DFT results

Zr2Ni (I4/mcm), +2.4% biaxial strain in the (001) plane
functional: EAM (force field)
energy relative to the unstrained cell: 8.994 meV/atom
mean in-plane stress, positive in tension: 3.265 GPa

Zn3SeTe2 (Cmc21), +3% biaxial strain in the (001) plane
functional: GGA-PBE
energy relative to the unstrained cell: 13.60 meV/atom
mean in-plane stress, positive in tension: 2.732 GPa

Ge2BiSb3Te8 (R3m), +0.5% biaxial strain in the (0001) plane
functional: PET-MAD-S 1.6 (machine-learned potential)
energy relative to the unstrained cell: 0.216 meV/atom
mean in-plane stress, positive in tension: 0.234 GPa

CrCo2Al (Fm-3m), +1% biaxial strain in the (111) plane
functional: MACE-MPA-0 (machine-learned potential)
energy relative to the unstrained cell: 2.661 meV/atom
mean in-plane stress, positive in tension: 3.609 GPa

hexagonal MoSSe (P-6m2, no. 187), -1% biaxial strain parallel to (0001)
functional: MACE-MPA-0+D3(BJ) (machine-learned potential)
energy relative to the unstrained cell: 3.438 meV/atom
mean in-plane stress, positive in tension: -2.964 GPa

tetragonal GeSi4C5 (I-4m2, no. 119), uniaxial strain ε = +1.2% along [110]
functional: GFN1-xTB (tight binding)
energy relative to the unstrained cell: 1.219 meV/atom
uniaxial stress, positive in tension: 2.863 GPa

monoclinic NaLi2Sc3N3Cl3 (Cm, no. 8), +2.4% (010) biaxial strain, out-of-plane dimension fixed
functional: PET-OMat-S (machine-learned potential)
energy relative to the unstrained cell: 6.964 meV/atom
mean in-plane stress, positive in tension: 2.872 GPa

Pt2Si3 (P63/mmc), -2.25% biaxial strain in the (0001) plane
functional: MACE-MPA-0 (machine-learned potential)
energy relative to the unstrained cell: 13.96 meV/atom
mean in-plane stress, positive in tension: -6.211 GPa

tetragonal strontium lead titanium oxide (SrPbTi2O6) (P4/mmm, no. 123), -0.75% biaxial strain parallel to (001)
functional: revTPSS
energy relative to the unstrained cell: 1.892 meV/atom
mean in-plane stress, positive in tension: -2.856 GPa

monoclinic indium gallium aluminum oxide (InGa2AlO6) (Cm, no. 8), +2% biaxial strain parallel to (010)
functional: GGA-PBE
energy relative to the unstrained cell: 7.688 meV/atom
mean in-plane stress, positive in tension: 5.439 GPa

Fe4CoPdNi2 (Amm2), +1.5% biaxial strain in the (001) plane
functional: EAM (force field)
energy relative to the unstrained cell: 3.115 meV/atom
mean in-plane stress, positive in tension: 2.732 GPa

tetragonal lead tin telluride (PbSn4Te5) (I4/mmm, no. 139), +3% biaxial strain parallel to (100)
functional: r²SCAN
energy relative to the unstrained cell: 14.99 meV/atom
mean in-plane stress, positive in tension: 2.297 GPa

HfTaC2 (R-3m), -1% biaxial strain in the (0001) plane
functional: MACE-MPA-0 (machine-learned potential)
energy relative to the unstrained cell: 5.035 meV/atom
mean in-plane stress, positive in tension: -6.940 GPa

orthorhombic lanthanum tantalate (Cmc21, no. 36), +3% [100]/[010] shear strain
functional: r²SCAN
energy relative to the unstrained cell: 2.203 meV/atom
shear stress: 1.737 GPa

Si3GeN4SeO (P1), +0.75% biaxial strain in the (100) plane
functional: CHGNet 0.3.0+D3(BJ) (machine-learned potential)
energy relative to the unstrained cell: 0.793 meV/atom
mean in-plane stress, positive in tension: 1.373 GPa

CaCu2O2 (I41/amd), +1.5% shear strain between [110] and [001]
functional: PET-OMAD-S (machine-learned potential)
energy relative to the unstrained cell: 0.190 meV/atom
shear stress: 0.344 GPa

hexagonal zirconium molybdenum sulfide (ZrMoS4) (P-6m2, no. 187), -0.8% biaxial strain parallel to (0001)
functional: PBE+D3(BJ)
energy relative to the unstrained cell: 1.756 meV/atom
mean in-plane stress, positive in tension: -1.859 GPa

zinc-blende cadmium sulfide, +2% strain along the [001] axis, no transverse cell relaxation
functional: GGA-PBEsol
energy relative to the unstrained cell: 1.767 meV/atom
uniaxial stress, positive in tension: 1.463 GPa

tetragonal lead zirconium niobium oxide (Pb2ZrNbO6) (P4/mmm, no. 123), uniaxial strain ε = +2% along [001]
functional: PET-OMAD-S (machine-learned potential)
energy relative to the unstrained cell: 4.371 meV/atom
uniaxial stress, positive in tension: 4.930 GPa

cubic hafnium scandium nitride (HfSc3N4) (Pm-3m, no. 221), uniaxial strain ε = +3% along [001]
functional: MACE-MPA-0 (machine-learned potential)
energy relative to the unstrained cell: 11.36 meV/atom
uniaxial stress, positive in tension: 10.12 GPa

BaSrZr2O6 (P4/mmm), -0.75% biaxial strain in the (001) plane
functional: GGA-PBEsol
energy relative to the unstrained cell: 2.025 meV/atom
mean in-plane stress, positive in tension: -2.926 GPa

MnFe2Ni3 (P2/m), +1% biaxial strain in the (001) plane
functional: MEAM (force field)
energy relative to the unstrained cell: 2.091 meV/atom
mean in-plane stress, positive in tension: 2.848 GPa

tetragonal barium mercury arsenide (BaHg2As2) (I4/mmm, no. 139), uniaxial strain ε = +1.2% along [110]
functional: PET-OMAD-S (machine-learned potential)
energy relative to the unstrained cell: 0.430 meV/atom
uniaxial stress, positive in tension: 0.430 GPa

AuCu3-type YSn3 (Pm-3m), -3.6% uniaxial strain along [111], other dimensions held
functional: CHGNet 0.3.0 (machine-learned potential)
energy relative to the unstrained cell: 5.006 meV/atom
uniaxial stress, positive in tension: -1.878 GPa

trigonal BeZnSeTe (P3m1, no. 156), +1.5% biaxial strain parallel to (0001)
functional: MACE-MPA-0 (machine-learned potential)
energy relative to the unstrained cell: 3.781 meV/atom
mean in-plane stress, positive in tension: 1.710 GPa

monoclinic Hf4SSe6Te (Pm, no. 6), +2.4% biaxial strain parallel to (001)
functional: PET-MAD-S 1.6+D3(BJ) (machine-learned potential)
energy relative to the unstrained cell: 11.27 meV/atom
mean in-plane stress, positive in tension: 2.802 GPa

beta-silicon nitride, -2% biaxial strain parallel to (10-10)
functional: PET-OMat-S+D3(BJ) (machine-learned potential)
energy relative to the unstrained cell: 12.51 meV/atom
mean in-plane stress, positive in tension: -9.836 GPa

orthorhombic Ba3B2As4 (P212121, no. 19), +2% (010) biaxial strain, out-of-plane dimension fixed
functional: SevenNet-l3i5+D3(BJ) (machine-learned potential)
energy relative to the unstrained cell: 3.986 meV/atom
mean in-plane stress, positive in tension: 0.998 GPa

trigonal magnesium germanium nitride (P3m1, no. 156), +6.75% [1-100]/[0001] shear strain
functional: PET-MAD-S 1.6+D3(BJ) (machine-learned potential)
energy relative to the unstrained cell: 11.03 meV/atom
shear stress: 4.340 GPa

tetragonal HfZrGeSiO8 (I-4, no. 82), -0.8% biaxial strain parallel to (001)
functional: PET-MAD-S 1.6+D3(BJ) (machine-learned potential)
energy relative to the unstrained cell: 2.068 meV/atom
mean in-plane stress, positive in tension: -4.180 GPa

rutile-type ruthenium dioxide, +2.4% (001) biaxial strain, out-of-plane dimension fixed
functional: MACE-MPA-0 (machine-learned potential)
energy relative to the unstrained cell: 17.31 meV/atom
mean in-plane stress, positive in tension: 10.19 GPa

zirconium tin sulfide (ZrSnS4), freestanding sheet, +3% in-plane uniaxial strain perpendicular to the shortest lattice vector, other dimensions fixed
functional: GGA-PBEsol
energy relative to the unstrained cell: 5.859 meV/atom
uniaxial stress, positive in tension: 1.634 N/m